Crystal & Space group & Method & CBM effective mass [m_0] \\
\hline
ScSeF & P4/nmm, tetragonal & r2SCAN & 0.51 \\